First-principles data

With r2SCAN, we obtain for Pr2MnTiO6 [Fm-3m] (remark: not the ground state; doubtful: it includes the strain energy of another functional's geometry) a formation energy per atom of -3.1 eV atom⁻¹.

With PET-OMAD-S (machine-learned potential), we obtain for Al2As2BiGa [P3m1] a formation energy per atom of -0.2 eV atom⁻¹.

With SevenNet-0 (machine-learned potential), we obtain for N3TaW2 [P-6m2] a formation energy per atom of -0.5 eV atom⁻¹.

Calculations on FeMnNi6 [P4/mmm] with MACE-MPA-0 (machine-learned potential) yield a formation energy per atom of -0.1 eV atom⁻¹.

With PBE, we obtain for Co6Ge6Ta [P6/mmm] a formation energy per atom of -0.2 eV atom⁻¹.

With PBE+D3(BJ), we obtain for HfReSe4 [P2/m] a formation energy per atom of -0.7 eV atom⁻¹.

Calculations on Ge4WZrO8 [P2/m] with RPBE (remark: doubtful: it includes the strain energy of another functional's geometry) yield a formation energy per atom of -1.5 eV atom⁻¹.

With PBE, we obtain for COTl2 [P3m1] a formation energy per atom of 0.6 eV atom⁻¹.

With PBEsol, we obtain for AlGaInSb3 [P1] (ordering with P1 symmetry, 62% of pairs unlike) a formation energy per atom of -0.1 eV atom⁻¹.

With PET-OMat-S (machine-learned potential), we obtain for Sc2Ga2AlN5 [I4mm] a formation energy per atom of -1.0 eV atom⁻¹.

Calculations on ordered Ca0.75Sr0.25 [P6_3/mmc] with PBEsol yield a formation energy per atom of 0.0 eV atom⁻¹.

Calculations on HfO6SnSr2 [P4/mmm] with TPSS (remark: doubtful: it includes the strain energy of another functional's geometry) yield a formation energy per atom of -2.9 eV atom⁻¹.

With SevenNet-0 (machine-learned potential), we obtain for ordered Hf0.6Zr0.4N [R-3m] a formation energy per atom of -1.8 eV atom⁻¹.

With PBEsol, we obtain for MoP [P4/nmm] a formation energy per atom of -0.6 eV atom⁻¹.

With SevenNet-l3i5 (machine-learned potential), we obtain for CaLuNa3Se4 [P-43m] a formation energy per atom of -1.3 eV atom⁻¹.

With SevenNet-0 (machine-learned potential), we obtain for Cl2Mn [C2/m] (remark: doubtful: it includes the strain energy of another functional's geometry) a formation energy per atom of -1.2 eV atom⁻¹. Experimentally, Cl2Mn (R-3m) has a formation enthalpy of -112.7 kcal/mol (291 K).